GW (G0W0 from r2SCAN) predicts that Hg2Cd4S3Se3 (P3m1, No. 156) (+1.6% equibiaxial strain in (0001), other strain components zero) has a calculated E_gap of 0.74 eV.

G0W0+BSE gives Sc2Si4O11 (P-1, No. 2) (pressure: 1.5 GPa) an electron–hole binding energy of the lowest direct excitonic state of 1.681 eV, a lowest bright exciton energy of 6.369 eV and a BSE refractive index at 589 nm of 1.614.

PET-OMat-S+D3(BJ) (machine-learned potential) gives Hf2SnS2Se4 (P3m1, No. 156) a bulk modulus K of 40 GPa.

GFN1-xTB (tight binding) gives WNb2S6 (P-6m2) (remark: doubtful: it relaxed to a cell whose proportions differ from the given one's by over 8%) a density of states within about 0.2 eV of the Fermi energy of 0.562 states/eV per atom.

hybrid DFT (HSE06) predicts that Fe2S3N (Cc, No. 9) has a magnetic moment per atom of 0.17 μB per atom.

r2SCAN+D3(BJ) gives C18H10Cl2 (P-1) (at 2 GPa) a hole conductivity effective mass (directional harmonic mean) of 2.389 m₀.

LAK gives BaBi2O4 (Fd-3m) a calculated direct band gap of 1.716 eV.

DFT (r2SCAN) gives Y3Li4Ge4 (Immm, No. 71) (in the Y3Cu4Ge4 lattice) an average distance from each atom to its closest neighbor of 2.635 Å and an avg. NN distance at the Li site (5 neighbors) of 2.533 Å.

DFT (r2SCAN) predicts that V4CrMn (P4/mmm) (+2.4% biaxial strain in the (100) plane) (remark: doubtful) has a strain-induced change in total energy of 18.42 meV/atom.

PET-OMat-S (machine-learned potential) gives VAl12 (Im-3) a formation energy from the elements of -0.09 eV atom⁻¹.

DFT-PBEsol predicts that YCu (Cmcm, No. 63) has an average volume per atom of 20.7 Å^3/atom.

r2SCAN+rVV10 predicts that Sc2SeTe2 (R3m, No. 160) ((0001) in-plane biaxial strain of +2.4%) has a calculated E_gap of 0.82 eV.

DFT-PBEsol predicts that WMoP2As2 (Cm, No. 8) has an average volume per atom of 15.5 Å^3/atom.

M06-SX predicts that TiTe3 (P21/m) has a calculated E_gap of 0.00 eV.

DFT (r2SCAN) predicts that CuTa2Sb3 (P-4m2) has a bulk modulus K of 136 GPa.

DFT (r2SCAN) gives Sc3S (Cmcm, No. 63) (-3% [010] uniaxial strain) a density of states within about 0.2 eV of the Fermi energy of 0.960 states/eV per atom, a strain-induced change in total energy of 6.318 meV/atom and a σ_uniaxial (tensile > 0) of -2.941 GPa.